| formula | space group | method | remark | c11 [GPa] | c12 [GPa] | c13 [GPa] | c33 [GPa] | c44 [GPa] |
|---|---|---|---|---|---|---|---|---|
| TaTiSi | P3m1 | PET-OMAD-S (machine-learned potential) | doubtful: the cell is unstable against strain in DFT | 175.6 | 126.3 | 124.0 | 289.1 | 40.62 |